{"compound": "the reaction IrF6* + Si* → IrF5* + SiF* on Ir(100)", "method": "r²SCAN+rVV10//rev-vdW-DF2", "remark": "this method puts whole depositions too far uphill", "ΔE_rxn (species adsorbed separately) [eV]": -3.36}
{"compound": "gallium(III) nitride", "system": "Be replacing Ga neighboring Zn replacing Ga, spin-1/2 center with charge -1 and roughly C1 symmetry", "method": "HSE06", "total net spin on beryllium atoms [electrons]": 0.00, "total net spin on gallium atoms [electrons]": -0.01, "total net spin on nitrogen atoms [electrons]": 0.97, "total net spin on zinc atoms [electrons]": 0.04}
{"compound": "layered hexagonal (held flat) Al0.67Sc0.33N with Y on 16.7% of the cation sites", "system": "clamped to the wurtzite phase's (0001) plane at 0% biaxial strain, one quasi-random Al24Sc16Y8N48 cell", "method": "r²SCAN+rVV10", "remark": "not checked against measurements", "relative energy with respect to the wurtzite film [meV per formula unit]": 174.9}
{"compound": "bare cubic TaN(100), distorted", "system": "in the lower form that is left once adsorbed SiF2 is removed", "method": "r²SCAN+rVV10", "remark": "the thin slab distorts; the surface is metastable, as it has a lower form", "workfunction [eV]": 4.13}